Simulation summary

crystal & symmetry & system & method & result \\
\hline
Al5Ag6Ti & Cmmm & +1.5% biaxial strain parallel to (001) & SOGGA & density of states within about 0.4 eV of the Fermi level 0.457 states/eV per atom \\
AlTaK2O6 & I4/mmm & - & HSE06 & density of states within about 0.4 eV of the Fermi level 0.478 states/eV per atom \\
Cr3Te2Se2 & C2/m & spin-restricted & GGA-PBEsol & density of states within about 0.4 eV of the Fermi level 1.081 states/eV per atom; energy relative to the ferromagnetic start 185.6 meV per Cr atom \\
Fe10Si & C2/m & spins ferromagnetic & mBEEF & density of states within about 0.4 eV of the Fermi level 0.625 states/eV per atom; spin polarisation near the Fermi level -13.20 %; largest spin moment on one atom 2.463 μB \\